formula	space group	case	theory	remark	result
ZnTiN2	No. 122	[001], [100] shear strain component = +2.25%	PET-OMAD-S (machine-learned potential)	-	strain energy 1.281 meV atom⁻¹; σ_shear 1.604 GPa
2H-WS2	No. 194	[0001], [11-20] shear strain component = +2.4%	LDA	-	strain energy 0.747 meV atom⁻¹; σ_shear 0.592 GPa
GaBP2	No. 160	(0001)-plane biaxial strain: +3%, cell clamped out of plane	GGA-PBEsol	-	strain energy 21.47 meV atom⁻¹; avg. in-plane stress (+ = tension) 6.931 GPa
Ga2AlPSb2	No. 156	(10-10) plane strained biaxially by +2%	PET-OMat-S (machine-learned potential)	-	strain energy 6.950 meV atom⁻¹; avg. in-plane stress (+ = tension) 2.029 GPa
Cu2ZnCdV2O8	No. 12	(001) plane strained biaxially by +4.5%	GGA-PBEsol	-	strain energy 21.44 meV atom⁻¹; avg. in-plane stress (+ = tension) 6.599 GPa
In4P2AsSb	No. 156	(0001)-plane biaxial strain: -3%, cell clamped out of plane	r²SCAN	-	strain energy 23.76 meV atom⁻¹; avg. in-plane stress (+ = tension) -4.724 GPa
Ag2BiAsO6	No. 5	-1.2% strain applied along the [100] axis	GGA-PBEsol	-	strain energy 0.828 meV atom⁻¹; uniaxial normal stress (compression negative) -1.564 GPa
NaIn2I3	No. 71	(010)-plane biaxial strain: -4.5%, cell clamped out of plane	MACE-MPA-0 (machine-learned potential)	-	strain energy 25.60 meV atom⁻¹; avg. in-plane stress (+ = tension) -2.539 GPa
Au4Ag2ZnCd	I4/mmm	+2% uniaxial strain along [110]	PET-MAD-S 1.6 (machine-learned potential)	-	strain energy 0.712 meV atom⁻¹; uniaxial normal stress (compression negative) 0.583 GPa
anti-CdCl2-type Y2C	-	[11-20], [1-100] shear strain component = +1.5%	PET-OMat-S (machine-learned potential)	-	strain energy 0.762 meV atom⁻¹; σ_shear 0.702 GPa
CaPtN	No. 131	(110) plane strained biaxially by +4.5%	PET-MAD-S 1.6 (machine-learned potential)	-	strain energy 18.36 meV atom⁻¹; avg. in-plane stress (+ = tension) 3.575 GPa
Al2NP	No. 26	(010)-plane biaxial strain: -3%, cell clamped out of plane	PET-OMat-S (machine-learned potential)	-	strain energy 25.04 meV atom⁻¹; avg. in-plane stress (+ = tension) -9.478 GPa
MgGa2GeN4	No. 121	-1% strain applied along the [001] axis	r²SCAN	-	strain energy 0.471 meV atom⁻¹; uniaxial normal stress (compression negative) -1.287 GPa
zinc-blende InP	No. 216	+2.4% [110] uniaxial strain, lateral dimensions fixed	GFN1-xTB (tight binding)	-	strain energy 4.970 meV atom⁻¹; uniaxial normal stress (compression negative) 2.460 GPa
CdZn3Se3Te	Cm	+3% uniaxial strain along [001], other dimensions held	r²SCAN	-	strain energy 5.772 meV atom⁻¹; uniaxial normal stress (compression negative) 2.354 GPa
Ga4AlP3As2	No. 160	(10-10) plane strained biaxially by +1.5%	GFN1-xTB (tight binding)	-	strain energy 3.934 meV atom⁻¹; avg. in-plane stress (+ = tension) 1.814 GPa
LaCoH6	No. 166	(0001) plane strained biaxially by -0.5%	PET-OMat-S (machine-learned potential)	-	strain energy 0.218 meV atom⁻¹; avg. in-plane stress (+ = tension) -0.834 GPa
Ba3Au2Zn2As4	No. 164	+3% strain applied along the [1-100] axis	r²SCAN	-	strain energy 6.098 meV atom⁻¹; uniaxial normal stress (compression negative) 2.517 GPa
MgCd4Te5	I-4m2	-1% biaxial strain in the (001) plane	GGA-PBEsol	-	strain energy 0.846 meV atom⁻¹; avg. in-plane stress (+ = tension) -0.402 GPa
monoclinic MgWO4	-	[100], [010] shear strain component = +2.25%	GGA-PBEsol	-	strain energy 0.768 meV atom⁻¹; σ_shear 1.012 GPa
delafossite ScCuO2	R-3m	-2.4% uniaxial strain along [0001]	PET-MAD-S 1.6 (machine-learned potential)	-	strain energy 7.773 meV atom⁻¹; uniaxial normal stress (compression negative) -8.046 GPa
Hf3TiPd2	P4mm	-2.4% biaxial strain in the (001) plane	r²SCAN	doubtful	strain energy 7.022 meV atom⁻¹
ordered Hg0.5Zn0.5S	No. 33	(001) plane strained biaxially by -1%	GGA-PBEsol	-	strain energy 1.683 meV atom⁻¹; avg. in-plane stress (+ = tension) -1.231 GPa
TiCo2Ga	No. 225	(001) plane strained biaxially by +4.5%	SevenNet-l3i5 (machine-learned potential)	-	strain energy 15.29 meV atom⁻¹; avg. in-plane stress (+ = tension) 5.463 GPa
orthorhombic V2O5	No. 59	(100) plane strained biaxially by -3%	r²SCAN	-	strain energy 9.185 meV atom⁻¹; avg. in-plane stress (+ = tension) -4.130 GPa
Mg2SiO4	No. 227	+3% [111] uniaxial strain, lateral dimensions fixed	PBEsol+D3(BJ)	-	strain energy 9.033 meV atom⁻¹; uniaxial normal stress (compression negative) 10.16 GPa
hexagonal InGaO3	-	-1.5% strain applied along the [11-20] axis	r²SCAN	-	strain energy 1.607 meV atom⁻¹; uniaxial normal stress (compression negative) -3.005 GPa
MgHg4S4Se	R3m	-1.6% biaxial strain in the (0001) plane	PBEsol+D3(BJ)	-	strain energy 3.319 meV atom⁻¹; avg. in-plane stress (+ = tension) -1.288 GPa
FrAgCu2Se2	C2/m	+1% biaxial strain in the (010) plane	GGA-PBEsol	-	strain energy 0.615 meV atom⁻¹; avg. in-plane stress (+ = tension) 0.325 GPa
Sr3PbSe4	No. 123	(001) plane strained biaxially by -1%	r2SCAN+rVV10	-	strain energy 2.499 meV atom⁻¹; avg. in-plane stress (+ = tension) -1.366 GPa
orthorhombic PtSi	No. 62	(100) plane strained biaxially by +3%	SevenNet-l3i5 (machine-learned potential)	-	strain energy 15.94 meV atom⁻¹; avg. in-plane stress (+ = tension) 5.303 GPa
Ga2Se2Te	No. 109	(110) plane strained biaxially by -1.5%	PET-MAD-S 1.6 (machine-learned potential)	-	strain energy 1.993 meV atom⁻¹; avg. in-plane stress (+ = tension) -0.751 GPa